Calculated properties

bare ruthenium(0001), reaction Ru(dmbd)(CO)3 → Ru(dmbd)(CO)2* + CO* (Ru(dmbd)(CO)3 = tricarbonyl(2,3-dimethylbutadiene)ruthenium) at a full inhibitor layer of pyridine (bound by pyridine → pyridine*; 2.5 per nm²), supercell area of 1.57 nm² by r²SCAN+rVV10 (remark: not checked against measurements; other bonds change too; the inhibitors move aside, over an unknown barrier) => reaction energy from the separated reactants to the adsorbed products -3.00 eV
a-SiO2 with a surface OH coverage of 4.1 per nm², reaction tBuCOOH → O2CtBu* + H* (by O-H scission, opening one of the surface's Si-O bonds; tBuCOOH = pivalic acid), supercell area of 1.45 nm² by ωB97M-V//r²SCAN+rVV10 (remark: not checked against measurements; one patch of a glass that a learned potential made; the slab has a lower form) => reaction energy before product desorption, relative to the separated reactants, with the surface annealed -0.87 eV
the reaction Mo(CH3)Cl3* → MoCl3* + CH3* on Mo(110) by RPBE//rev-vdW-DF2 (remark: this method puts whole depositions too far uphill; a bond is so stretched that an adsorbate may be little more than its pieces) => energy change of the surface reaction, each species adsorbed on its own 0.12 eV
otherwise H-covered Si(001)-2×1, reaction SiHCl* → Si* + HCl(g) (elimination from an adsorbed fragment; the group's Cl leaves with one of its own H atoms) bridging neighbouring atoms of two dimers in one row (Si and Si), 2.36 nm² cell by r²SCAN+rVV10 (remark: not checked against measurements; the reference surface relaxed to a lower form) => energy of reaction to the separated products 2.25 eV, ΔE_r to the adsorbed product state, prior to desorption 2.04 eV, product desorption energy 0.21 eV